HISS gives technetium on the aluminum site in corundum (Al2O3) (spin magnetic moments of 1 and 0 μB in charge states -1 and -2, respectively) (remark: a lower electronic state was found; such values missed their lab check) an emission linewidth at 0 K for hole capture by the -2 charge state of 0.74 eV.
r²SCAN gives a vacancy on the oxygen sublattice next to nitrogen on the oxygen site in baddeleyite-type HfO2 (O sites: CN = 4 to Hf, d_avg = 2.20 Å, and CN = 4 to Hf, d_avg = 2.20 Å, M = 0 μB (q = -1), 1 μB (q = -2), metastable at q = -2) (remark: the pair isn't bound at some charges; one charge would lose its carrier to a band; the host also self-traps holes; such values missed their lab check) an emission linewidth at 0 K for hole capture by the -2 charge state of 0.45 eV.
DD-r²SCAN predicts that a vacancy on the silicon sublattice next to aluminum on the silicon site in 4H-SiC (P63mc, #186) (hk configuration on Si sites, total magnetic moment 2 μ_B for q = -1 and 3 μ_B for q = -2) (remark: the same atoms are lower as another defect; the spin is unsure; may be a broken-symmetry spin state; the pair isn't bound at some charges; such values missed their lab check) has a photoluminescence linewidth at 0 K for recombination of a conduction-band electron with the defect in charge state -1 of 0.33 eV and an emission linewidth at 0 K for hole capture by the -2 charge state of 0.33 eV.
r²SCAN predicts that silver on the zirconium site in monoclinic ZrO2 (P21/c, #14) (spin magnetic moments of 0 and 1 μB in charge states -1 and -2, respectively) (remark: such values missed their lab check) has a photoluminescence linewidth at 0 K for recombination of a conduction-band electron with the defect in charge state -1 of 0.50 eV.
DD-r²SCAN predicts that a vacancy on the aluminum sublattice next to sulfur on the nitrogen site in AlN (spin magnetic moments of 1 and 0 μB in charge states -1 and -2, respectively) (remark: such values missed their lab check) has a photoluminescence linewidth at 0 K for recombination of a conduction-band electron with the defect in charge state -1 of 0.58 eV and an emission linewidth at 0 K for hole capture by the -2 charge state of 0.57 eV.
DD-r²SCAN predicts that In on Si's site next to Sn on Si's site in diamond cubic Si (Fd-3m) (net spin 1 μB at charge 0 and 0 μB at charge -1) (remark: the pair isn't bound at some charges; such values missed their lab check) has a photoluminescence linewidth at 0 K for recombination of a conduction-band electron with the defect in charge state 0 of 0.14 eV and an emission linewidth at 0 K for hole capture by the -1 charge state of 0.12 eV.
DD-r²SCAN predicts that strontium on the gallium site in monoclinic Ga2O3 (at the Ga site with 6 O neighbors (average distance 2.00 Å), spin moment 1 μB in the 0 charge state and 0 μB in the -1 charge state) (remark: the same atoms are lower as another defect; such values missed their lab check) has a photoluminescence linewidth at 0 K for recombination of a conduction-band electron with the defect in charge state 0 of 0.58 eV.
DD-r²SCAN predicts that silver on the hafnium site in HfZrO4 (Pc, #7) (spin magnetic moments of 1 and 0 μB in charge states -2 and -3, respectively) (remark: the host also self-traps holes; such values missed their lab check) has an emission linewidth at 0 K for hole capture by the -3 charge state of 0.53 eV.
r²SCAN gives lanthanum on the calcium site in alpha-CaF2 (spin magnetic moments of 0 and 1 μB in charge states -1 and -2, respectively) (remark: one charge would lose its carrier to a band; such values missed their lab check) an emission linewidth at 0 K for hole capture by the -2 charge state of 0.54 eV.
HISS gives carbon on the lanthanum site in hexagonal La2O3 (P-3m1, #164) (total magnetic moment 3 μB for q = +4 and 2 μB for q = +3, metastable configuration at q = +3) (remark: it has rearranged away from the named sites; the same atoms are lower as another defect; the spin is unsure; such values missed their lab check) a photoluminescence linewidth at 0 K for recombination of a conduction-band electron with the defect in charge state +4 of 0.48 eV.
HISS predicts that Te on As's site next to a vacancy of Ga in zinc-blende GaAs (F-43m) (net spin 2 μB at charge 0 and 1 μB at charge -1) (remark: such values missed their lab check) has a photoluminescence linewidth at 0 K for recombination of a conduction-band electron with the defect in charge state 0 of 0.18 eV and an emission linewidth at 0 K for hole capture by the -1 charge state of 0.10 eV.
r²SCAN gives a substitutional gold impurity in cubic diamond (C) (spin magnetic moments of 2 and 3 μB in charge states +1 and 0, respectively) (remark: the spin is unsure; such values missed their lab check) a photoluminescence linewidth at 0 K for recombination of a conduction-band electron with the defect in charge state +1 of 0.16 eV.
HSE06 predicts that vanadium on the magnesium site in MgO (spin magnetic moments of 1 and 2 μB in charge states +2 and +1, respectively) (remark: such values missed their lab check) has a photoluminescence linewidth at 0 K for recombination of a conduction-band electron with the defect in charge state +2 of 0.76 eV.
HSE06 gives nickel on the yttrium site in cubic Y2O3 (Y sublattice position coordinated by 6 O atoms, mean separation 2.28 Å, total spin magnetization 2 μB (charge state -1), 1 μB (charge state -2), metastable state of the -1 defect) (remark: one vibration describes it poorly; the host also self-traps holes; such values missed their lab check) an emission linewidth at 0 K for hole capture by the -2 charge state of 0.47 eV.
DD-r²SCAN predicts that an interstitial hydrogen atom next to silicon on the nitrogen site in β-Si3N4 (P63/m, #176) (at the N site with 3 Si neighbors (average distance 1.74 Å), spin moment 1 μB in the +1 charge state and 0 μB in the 0 charge state) (remark: one charge is never the lowest (negative U); such values missed their lab check) has a photoluminescence linewidth at 0 K for recombination of a conduction-band electron with the defect in charge state +1 of 0.61 eV.
DD-r²SCAN gives a vacancy on the oxygen sublattice in rutile GeO2 (P42/mnm, #136) (spin magnetic moments of 1 and 0 μB in charge states +1 and 0, respectively) (remark: one charge is never the lowest (negative U); such values missed their lab check) an emission linewidth at 0 K for hole capture by the 0 charge state of 0.64 eV.